When MnCaO2 (P4/mmm, #123) (udud magnetic order) is calculated with DFT-HSE06, the theoretical energy gap is 0.00 eV.
We ran DD-r2SCANH on COTe (R3m, #160) and found that its theoretical energy gap is 5.52 eV.